Relaxed structures from a DFT study of interstitial Ti at the 90° Shockley partial in Si (Fd-3m)

They can include metastable forms and reference structures, such as a clean host or a free molecule. Learned potentials proposed many of the starting structures, and made any amorphous part.

The defect in the dipole's cell (Si576Ti, charge +1, net moment 3 μB), relaxed in r2SCAN:
577
Lattice="18.8433 -18.9121 -0.0004 21.0148 18.9121 -0.0003 0 0 15.3992" pbc="T T T"
Si 23.081 -12.993 0.044
Si 18.671 -12.2 0.041
Si 25.254 -12.161 0.035
Si 11.93 -9.845 0.035
Si 14.169 -9.046 0.001
Si 9.705 -5.785 0.049
Si 30.719 5.802 0.048
Si 26.256 9.062 0.001
Si 28.495 9.861 0.035
Si 15.179 12.168 0.032
Si 21.757 12.213 0.043
Si 17.35 13.005 0.045
Si 21.006 -16.151 0.106
Si 16.556 -15.346 0.096
Si 16.455 -12.986 0.051
Si 7.475 -6.653 0.054
Si 9.695 -3.37 0.069
Si 31.778 -2.881 0.127
Si 5.067 -2.747 0.112
Si 35.36 2.762 0.111
Si 8.647 2.895 0.128
Si 30.729 3.387 0.067
Si 4.339 3.567 0.104
Si 32.95 6.668 0.053
Si 23.971 13.001 0.051
Si 17.244 15.356 0.104
Si 23.871 15.36 0.097
Si 19.421 16.164 0.107
Si 37.948 -0.391 0.198
Si 2.481 0.404 0.199
Si 4.738 -0.392 0.265
Si 35.692 0.407 0.261
Si 31.338 -0.602 0.531
Si 9.09 0.617 0.534
Si 29.067 -0.61 1.416
Si 11.36 0.627 1.422
Si 15.744 -0.395 1.687
Si 22.414 -0.38 1.747
Si 18.006 0.397 1.748
Si 24.677 0.413 1.683
Si 30.783 -6.819 1.788
Si 26.359 -5.912 1.82
Si 26.422 -3.578 1.787
Si 13.148 -3.472 1.823
Si 19.897 -3.538 1.822
Si 28.63 -2.89 1.767
Si 15.448 -2.74 1.815
Si 22.133 -2.729 1.807
Si 18.287 2.746 1.811
Si 24.973 2.758 1.814
Si 11.777 2.908 1.781
Si 27.273 3.492 1.818
Si 13.992 3.593 1.799
Si 20.522 3.553 1.822
Si 14.056 5.931 1.839
Si 15.293 -9.836 1.93
Si 21.944 -9.845 1.914
Si 28.518 -9.806 1.855
Si 17.525 -9.053 1.916
Si 24.14 -9.039 1.901
Si 17.554 -6.69 1.872
Si 24.159 -6.696 1.852
Si 13.084 -5.852 1.879
Si 19.784 -5.897 1.858
Si 20.632 5.912 1.864
Si 27.339 5.871 1.878
Si 16.261 6.703 1.862
Si 22.864 6.703 1.874
Si 9.686 6.79 1.856
Si 16.284 9.047 1.905
Si 22.899 9.066 1.918
Si 11.907 9.779 1.859
Si 18.48 9.855 1.917
Si 25.131 9.85 1.931
Si 17.694 -16.14 2.029
Si 19.892 -15.348 2.023
Si 13.092 -13.011 1.984
Si 19.785 -12.993 1.972
Si 15.319 -12.206 1.97
Si 21.982 -12.199 1.963
Si 10.815 -9.022 1.961
Si 10.827 -6.618 1.962
Si 32.942 -5.972 1.968
Si 6.319 -5.884 1.985
Si 32.858 -3.642 2.038
Si 6.245 -3.513 2.024
Si 34.99 -2.755 2.039
Si 8.466 -2.648 2.031
Si 31.961 2.669 2.027
Si 5.437 2.767 2.039
Si 34.183 3.529 2.022
Si 7.566 3.657 2.04
Si 7.506 5.988 1.965
Si 29.597 6.634 1.961
Si 29.61 9.038 1.961
Si 18.446 12.209 1.963
Si 25.107 12.221 1.97
Si 20.642 13.006 1.973
Si 20.535 15.361 2.023
Si 22.732 16.154 2.03
Si 1.41 -0.398 2.118
Si 39.017 0.412 2.117
Si 34.628 -0.407 2.21
Si 5.805 0.421 2.213
Si 8.085 -0.311 2.393
Si 32.352 0.335 2.381
Si 12.374 -0.305 3.417
Si 28.04 0.332 3.396
Si 25.75 -0.386 3.585
Si 14.668 0.405 3.587
Si 27.401 -6.749 3.731
Si 29.695 -6.088 3.673
Si 29.659 -3.731 3.693
Si 16.551 -3.537 3.747
Si 23.197 -3.52 3.738
Si 18.812 -2.748 3.743
Si 25.42 -2.73 3.7
Si 12.024 -2.646 3.739
Si 19.082 -0.397 3.679
Si 21.338 0.413 3.678
Si 14.999 2.748 3.715
Si 28.399 2.67 3.736
Si 21.609 2.763 3.743
Si 17.221 3.54 3.739
Si 23.871 3.552 3.746
Si 10.774 3.754 3.732
Si 18.635 -9.841 3.847
Si 25.225 -9.83 3.827
Si 27.426 -9.064 3.788
Si 20.851 -9.049 3.833
Si 14.196 -6.665 3.808
Si 20.87 -6.69 3.788
Si 16.451 -5.9 3.793
Si 23.079 -5.875 3.758
Si 17.326 5.896 3.782
Si 23.972 5.915 3.794
Si 10.781 6.059 3.769
Si 13.001 6.733 3.769
Si 19.54 6.701 3.793
Si 26.226 6.68 3.808
Si 13.008 9.053 3.791
Si 19.573 9.059 3.836
Si 15.203 9.833 3.836
Si 21.787 9.853 3.847
Si 16.556 -15.346 3.946
Si 16.455 -12.987 3.901
Si 23.081 -12.994 3.894
Si 18.67 -12.201 3.891
Si 25.255 -12.164 3.884
Si 11.93 -9.845 3.885
Si 14.169 -9.046 3.851
Si 7.475 -6.653 3.904
Si 9.706 -5.786 3.899
Si 9.695 -3.37 3.919
Si 30.731 3.386 3.918
Si 30.719 5.802 3.898
Si 32.95 6.668 3.903
Si 26.256 9.061 3.851
Si 28.495 9.86 3.885
Si 15.18 12.166 3.889
Si 21.756 12.213 3.892
Si 17.35 13.004 3.895
Si 23.97 13.001 3.901
Si 23.87 15.36 3.947
Si 21.006 -16.152 3.956
Si 31.78 -2.878 3.979
Si 5.067 -2.747 3.962
Si 37.947 -0.391 4.048
Si 2.481 0.404 4.049
Si 35.359 2.762 3.961
Si 8.647 2.895 3.978
Si 4.339 3.566 3.953
Si 17.245 15.356 3.953
Si 19.421 16.165 3.956
Si 4.738 -0.392 4.114
Si 35.691 0.407 4.113
Si 31.363 -0.592 4.375
Si 9.09 0.617 4.384
Si 29.095 -0.533 5.258
Si 11.36 0.627 5.272
Si 15.744 -0.395 5.536
Si 24.675 0.41 5.536
Si 26.407 -3.556 5.648
Si 28.646 -2.78 5.638
Si 22.413 -0.38 5.598
Si 18.006 0.397 5.598
Si 11.777 2.908 5.631
Si 13.992 3.593 5.649
Si 28.519 -9.807 5.711
Si 30.779 -6.812 5.707
Si 17.556 -6.69 5.723
Si 24.065 -6.725 5.71
Si 26.245 -5.971 5.685
Si 13.084 -5.852 5.729
Si 19.788 -5.896 5.713
Ti 28.562 -5.236 5.681
Si 13.148 -3.472 5.672
Si 19.898 -3.538 5.672
Si 15.448 -2.74 5.665
Si 22.133 -2.729 5.661
Si 18.287 2.746 5.66
Si 24.974 2.755 5.665
Si 27.274 3.487 5.672
Si 20.522 3.553 5.672
Si 14.057 5.93 5.689
Si 20.632 5.912 5.713
Si 27.339 5.868 5.729
Si 16.261 6.702 5.712
Si 22.864 6.704 5.723
Si 9.686 6.789 5.707
Si 11.9 9.79 5.713
Si 13.092 -13.012 5.834
Si 19.782 -12.995 5.823
Si 15.319 -12.206 5.82
Si 21.98 -12.205 5.813
Si 21.936 -9.852 5.766
Si 15.293 -9.836 5.78
Si 17.525 -9.053 5.767
Si 24.139 -9.066 5.754
Si 10.814 -9.022 5.811
Si 10.827 -6.618 5.811
Si 32.936 -5.97 5.819
Si 6.319 -5.884 5.835
Si 7.506 5.988 5.816
Si 29.597 6.633 5.811
Si 16.286 9.045 5.755
Si 29.61 9.037 5.81
Si 22.899 9.066 5.767
Si 18.481 9.855 5.766
Si 25.13 9.85 5.78
Si 18.447 12.209 5.814
Si 25.107 12.221 5.82
Si 20.643 13.006 5.823
Si 17.693 -16.141 5.879
Si 19.891 -15.35 5.873
Si 32.862 -3.643 5.887
Si 6.244 -3.513 5.873
Si 34.992 -2.753 5.889
Si 8.465 -2.648 5.88
Si 31.961 2.666 5.881
Si 5.437 2.768 5.889
Si 34.183 3.528 5.873
Si 7.566 3.657 5.89
Si 20.535 15.361 5.873
Si 22.732 16.154 5.88
Si 1.41 -0.398 5.968
Si 39.017 0.412 5.967
Si 34.628 -0.407 6.064
Si 5.805 0.421 6.063
Si 8.085 -0.311 6.243
Si 32.349 0.329 6.247
Si 12.374 -0.305 7.266
Si 28.043 0.324 7.28
Si 25.748 -0.388 7.439
Si 14.668 0.405 7.436
Si 19.082 -0.397 7.529
Si 21.337 0.413 7.529
Si 27.427 -9.067 7.639
Si 27.406 -6.752 7.648
Si 20.87 -6.69 7.647
Si 16.45 -5.9 7.643
Si 29.655 -3.715 7.625
Si 16.55 -3.538 7.596
Si 23.197 -3.522 7.59
Si 18.811 -2.748 7.593
Si 25.421 -2.73 7.58
Si 12.024 -2.646 7.589
Si 14.999 2.748 7.565
Si 28.399 2.666 7.592
Si 21.609 2.763 7.593
Si 17.221 3.539 7.589
Si 23.87 3.552 7.596
Si 10.774 3.754 7.582
Si 17.326 5.896 7.632
Si 23.971 5.915 7.643
Si 10.781 6.059 7.621
Si 13.001 6.733 7.619
Si 19.54 6.701 7.643
Si 13.009 9.053 7.638
Si 23.081 -12.994 7.745
Si 18.67 -12.201 7.742
Si 25.255 -12.164 7.736
Si 11.929 -9.846 7.735
Si 18.635 -9.841 7.697
Si 25.225 -9.83 7.69
Si 14.169 -9.046 7.701
Si 20.851 -9.049 7.688
Si 14.196 -6.665 7.658
Si 29.695 -6.088 7.706
Si 23.08 -5.876 7.654
Si 9.705 -5.786 7.748
Si 30.719 5.802 7.748
Si 26.226 6.68 7.658
Si 19.573 9.059 7.686
Si 26.256 9.061 7.7
Si 15.203 9.834 7.684
Si 21.787 9.854 7.697
Si 28.495 9.86 7.734
Si 15.182 12.167 7.736
Si 21.756 12.213 7.742
Si 17.352 13.005 7.746
Si 21.006 -16.151 7.806
Si 16.556 -15.346 7.796
Si 16.455 -12.987 7.751
Si 7.475 -6.653 7.754
Si 9.695 -3.37 7.769
Si 31.792 -2.882 7.826
Si 5.067 -2.747 7.812
Si 35.359 2.762 7.812
Si 8.647 2.896 7.828
Si 30.73 3.386 7.77
Si 4.339 3.566 7.804
Si 32.95 6.668 7.754
Si 23.971 13.001 7.751
Si 17.244 15.356 7.804
Si 23.87 15.36 7.797
Si 19.421 16.165 7.806
Si 37.948 -0.391 7.899
Si 2.481 0.404 7.899
Si 4.738 -0.392 7.964
Si 35.692 0.407 7.966
Si 31.338 -0.606 8.235
Si 9.09 0.617 8.234
Si 29.067 -0.614 9.127
Si 11.36 0.627 9.121
Si 15.744 -0.396 9.386
Si 22.412 -0.381 9.448
Si 18.006 0.397 9.448
Si 24.673 0.413 9.39
Si 26.425 -3.579 9.508
Si 13.148 -3.472 9.522
Si 19.897 -3.538 9.522
Si 28.633 -2.889 9.51
Si 15.448 -2.74 9.515
Si 22.133 -2.73 9.513
Si 18.287 2.746 9.51
Si 24.973 2.757 9.516
Si 11.777 2.908 9.482
Si 27.273 3.489 9.524
Si 13.992 3.593 9.498
Si 20.522 3.553 9.522
Si 14.056 5.931 9.539
Si 15.293 -9.837 9.63
Si 21.944 -9.845 9.617
Si 28.518 -9.808 9.567
Si 17.524 -9.053 9.617
Si 24.14 -9.039 9.607
Si 30.78 -6.813 9.622
Si 17.554 -6.691 9.574
Si 24.162 -6.696 9.567
Si 13.084 -5.852 9.578
Si 19.784 -5.897 9.568
Si 26.364 -5.912 9.552
Si 20.632 5.912 9.563
Si 27.339 5.869 9.578
Si 16.261 6.703 9.562
Si 22.864 6.704 9.573
Si 9.686 6.789 9.559
Si 16.285 9.047 9.605
Si 22.899 9.066 9.617
Si 11.905 9.784 9.563
Si 18.48 9.855 9.616
Si 25.131 9.85 9.63
Si 17.694 -16.14 9.729
Si 19.892 -15.348 9.723
Si 13.091 -13.013 9.684
Si 19.785 -12.993 9.673
Si 15.318 -12.207 9.67
Si 21.983 -12.199 9.664
Si 10.814 -9.022 9.66
Si 10.826 -6.618 9.661
Si 32.946 -5.973 9.67
Si 6.319 -5.884 9.684
Si 32.863 -3.644 9.745
Si 6.244 -3.512 9.723
Si 34.993 -2.754 9.74
Si 8.465 -2.648 9.73
Si 31.96 2.663 9.731
Si 5.437 2.767 9.739
Si 34.182 3.527 9.723
Si 7.566 3.657 9.741
Si 7.506 5.988 9.668
Si 29.597 6.633 9.661
Si 29.61 9.038 9.66
Si 18.447 12.209 9.665
Si 25.107 12.221 9.67
Si 20.643 13.006 9.673
Si 20.535 15.361 9.723
Si 22.732 16.154 9.729
Si 1.411 -0.398 9.818
Si 39.018 0.412 9.817
Si 34.623 -0.407 9.913
Si 5.805 0.421 9.913
Si 8.085 -0.311 10.093
Si 32.342 0.326 10.093
Si 12.374 -0.305 11.116
Si 28.047 0.322 11.119
Si 25.753 -0.389 11.287
Si 14.668 0.404 11.286
Si 29.653 -3.741 11.445
Si 16.55 -3.538 11.446
Si 23.198 -3.527 11.441
Si 18.811 -2.748 11.443
Si 25.418 -2.731 11.421
Si 12.024 -2.646 11.439
Si 19.081 -0.397 11.379
Si 21.336 0.413 11.38
Si 15 2.747 11.414
Si 28.399 2.663 11.44
Si 21.609 2.764 11.443
Si 17.221 3.54 11.439
Si 23.87 3.554 11.447
Si 10.774 3.753 11.433
Si 18.636 -9.841 11.547
Si 25.223 -9.828 11.536
Si 27.419 -9.052 11.49
Si 20.851 -9.048 11.536
Si 14.195 -6.665 11.508
Si 20.881 -6.689 11.493
Si 27.42 -6.733 11.472
Si 29.634 -6.043 11.488
Si 16.449 -5.9 11.494
Si 23.094 -5.883 11.484
Si 17.326 5.896 11.481
Si 23.971 5.916 11.493
Si 10.781 6.058 11.472
Si 13 6.733 11.469
Si 19.54 6.701 11.492
Si 26.225 6.681 11.508
Si 13.008 9.052 11.494
Si 19.573 9.059 11.536
Si 15.202 9.833 11.535
Si 21.787 9.853 11.547
Si 16.556 -15.346 11.646
Si 16.455 -12.987 11.601
Si 23.081 -12.993 11.595
Si 18.671 -12.201 11.591
Si 25.254 -12.161 11.585
Si 11.929 -9.846 11.584
Si 14.168 -9.046 11.551
Si 7.475 -6.653 11.604
Si 9.705 -5.785 11.598
Si 9.695 -3.37 11.619
Si 30.729 3.385 11.618
Si 30.719 5.801 11.598
Si 32.95 6.668 11.603
Si 26.256 9.061 11.55
Si 28.495 9.861 11.584
Si 15.181 12.167 11.594
Si 21.757 12.213 11.592
Si 17.351 13.005 11.597
Si 23.971 13.001 11.601
Si 23.87 15.36 11.646
Si 21.006 -16.151 11.656
Si 31.779 -2.88 11.68
Si 5.067 -2.747 11.661
Si 37.946 -0.391 11.748
Si 2.481 0.404 11.749
Si 35.359 2.761 11.661
Si 8.647 2.895 11.678
Si 4.339 3.567 11.653
Si 17.245 15.357 11.655
Si 19.421 16.165 11.657
Si 4.738 -0.392 11.814
Si 35.689 0.406 11.814
Si 31.335 -0.602 12.083
Si 9.09 0.617 12.083
Si 29.064 -0.611 12.971
Si 11.36 0.626 12.971
Si 15.744 -0.395 13.236
Si 24.675 0.413 13.235
Si 26.431 -3.583 13.348
Si 28.643 -2.891 13.336
Si 22.414 -0.382 13.297
Si 18.006 0.397 13.298
Si 11.777 2.907 13.331
Si 13.992 3.591 13.348
Si 28.519 -9.801 13.411
Si 30.745 -6.791 13.407
Si 17.556 -6.69 13.423
Si 24.16 -6.694 13.41
Si 13.083 -5.852 13.428
Si 19.788 -5.898 13.412
Si 26.364 -5.92 13.387
Si 13.148 -3.472 13.372
Si 19.897 -3.539 13.371
Si 15.448 -2.74 13.365
Si 22.131 -2.73 13.36
Si 18.286 2.746 13.36
Si 24.974 2.757 13.364
Si 27.274 3.489 13.371
Si 20.522 3.553 13.372
Si 14.058 5.928 13.388
Si 20.632 5.912 13.413
Si 27.339 5.869 13.428
Si 16.261 6.702 13.412
Si 22.864 6.704 13.423
Si 9.685 6.795 13.407
Si 11.902 9.805 13.412
Si 13.092 -13.013 13.534
Si 19.785 -12.993 13.522
Si 15.319 -12.207 13.519
Si 21.982 -12.199 13.513
Si 15.293 -9.836 13.48
Si 21.944 -9.845 13.465
Si 17.525 -9.053 13.467
Si 10.814 -9.022 13.51
Si 24.139 -9.037 13.454
Si 10.826 -6.618 13.511
Si 32.921 -5.977 13.517
Si 6.319 -5.884 13.534
Si 7.507 5.989 13.516
Si 29.597 6.633 13.51
Si 16.285 9.046 13.455
Si 29.61 9.038 13.51
Si 22.899 9.067 13.467
Si 18.48 9.855 13.466
Si 25.13 9.851 13.48
Si 18.448 12.209 13.514
Si 25.107 12.221 13.52
Si 20.644 13.006 13.523
Si 17.695 -16.14 13.579
Si 19.892 -15.348 13.572
Si 32.861 -3.646 13.59
Si 6.245 -3.513 13.573
Si 34.99 -2.754 13.589
Si 8.466 -2.648 13.58
Si 31.96 2.664 13.579
Si 5.437 2.768 13.589
Si 34.182 3.528 13.572
Si 7.566 3.658 13.59
Si 20.535 15.361 13.573
Si 22.732 16.154 13.579
Si 1.411 -0.398 13.667
Si 39.018 0.412 13.666
Si 34.622 -0.408 13.763
Si 5.805 0.421 13.763
Si 8.085 -0.311 13.943
Si 32.342 0.327 13.941
Si 12.374 -0.305 14.966
Si 28.048 0.323 14.963
Si 25.754 -0.389 15.133
Si 14.668 0.405 15.136
Si 19.082 -0.397 15.228
Si 21.337 0.413 15.228
Si 27.419 -9.052 15.336
Si 20.879 -6.689 15.341
Si 27.42 -6.733 15.311
Si 29.633 -6.043 15.302
Si 16.449 -5.9 15.341
Si 23.092 -5.883 15.326
Si 29.652 -3.739 15.28
Si 16.55 -3.537 15.296
Si 23.197 -3.526 15.287
Si 18.811 -2.748 15.292
Si 25.417 -2.731 15.257
Si 12.024 -2.646 15.289
Si 14.999 2.747 15.265
Si 28.4 2.663 15.287
Si 21.609 2.764 15.292
Si 17.221 3.54 15.289
Si 23.87 3.554 15.295
Si 10.773 3.754 15.281
Si 17.326 5.896 15.332
Si 23.971 5.916 15.343
Si 10.781 6.059 15.318
Si 13.001 6.73 15.316
Si 19.54 6.701 15.343
Si 13.009 9.049 15.331
Si 18.636 -9.841 15.396
Si 25.223 -9.828 15.381
Si 20.851 -9.047 15.384
Si 14.196 -6.665 15.357
Si 26.225 6.682 15.357
Si 19.573 9.059 15.386
Si 15.202 9.834 15.385
Si 21.787 9.853 15.397
